Simulation summary

crystal; symmetry; theory; remark; relative energy vs. the Cmc21 polymorph [meV per atom]
orthorhombic Na2NiO2; Immm; GGA-PBE; -; 1.76
orthorhombic SnO; Pmn2_1; SevenNet-0 (machine-learned potential); doubtful: it includes the strain energy of another functional's geometry; -36.50
tetragonal TiTaO4; I4_1md; r²SCAN; doubtful: it includes the strain energy of another functional's geometry; -174.0
monoclinic Ge2N2O; C2/m; r²SCAN; doubtful: it includes the strain energy of another functional's geometry; 85.49